formula	symmetry	case	theory	surface energy per unit area [J m⁻²]
Cu2AgNi(100) surface	I-4m2	film thickness 7.4 Å	r2SCAN	1.56
PtSn4	Ccce	(001) surface, 9.6 Å film	PET-OMat-S (machine-learned potential)	0.54
GeSi4C(010) surface	Cm	film thickness 3.6 Å	PBEsol	1.07
wurtzite MgTe	P63mc	(11-20) surface, 11.4 Å film	PET-OMAD-S (machine-learned potential)	0.32